Calculated properties

PBEsol on r2SCAN+rVV10 geometries run on short-circuited TiN(111)/wz-Al0.67Sc0.33N(0001)/TiN(111) heterostructure with each electrode terminated by its Ti plane, 8 cation planes thick, ordered alloy with zigzag chains of the rarer cation, rock-salt TiN strained to fit the film, abrupt single-domain model, with 2/3 N added for each outermost cation at its top interface, polarized away from the top interface (remark: the same calculation in HSE06 missed its lab check; the electrode is strained by up to 5.6%; an electrode reconstructed) finished: electron barrier (interface that the polarization points away from) = 1.62 eV, electron barrier (interface that the polarization points toward) = 1.40 eV, hole barrier (interface that the polarization points away from) = 1.25 eV, hole barrier (interface that the polarization points toward) = 1.46 eV
RPBE on r2SCAN+rVV10 geometries run on short-circuited capacitor of tetragonal P4mm KNbO3(001) with TiN(001) electrodes, 17 cation planes thick, ending in NbO2, rock-salt TiN strained to fit the film, abrupt single-domain model (remark: the same calculation in HSE06 missed its lab check; the electrode is strained by up to 6.0%; sensitive to the k-mesh; carriers spilled into the film in r2SCAN+rVV10, so barriers and fields reflect a pinned band edge, not the interface) finished: electron barrier (interface that the polarization points away from) = -0.36 eV, electron barrier (interface that the polarization points toward) = -0.39 eV, hole barrier (interface that the polarization points away from) = 2.00 eV, hole barrier (interface that the polarization points toward) = 2.03 eV
PBEsol with a finer k-mesh on r2SCAN+rVV10 geometries run on short-circuited TaC(111)/wz-Al0.75Sc0.25N(0001)/TaC(111) heterostructure with each electrode terminated by its C plane, 8-cation-layer film, minority cations ordered in zigzag chains, NaCl-type TaC electrodes strained to the film's lattice, monodomain, sharp interfaces (remark: the same calculation in HSE06 missed its lab check) finished: electron barrier (interface that the polarization points away from) = 1.76 eV, electron barrier (interface that the polarization points toward) = 2.45 eV, hole barrier (interface that the polarization points away from) = 1.93 eV, hole barrier (interface that the polarization points toward) = 1.24 eV
r2SCAN+rVV10 run on a shorted capacitor of wurtzite AlN (0001) between Pt(001) electrodes, 8 cation planes thick, fcc Pt strained to fit the film, abrupt single-domain model (remark: the same calculation in HSE06 missed its lab check) finished: electron barrier (interface that the polarization points away from) = 3.45 eV, electron barrier (interface that the polarization points toward) = 3.62 eV, hole barrier (interface that the polarization points away from) = 1.49 eV, hole barrier (interface that the polarization points toward) = 1.31 eV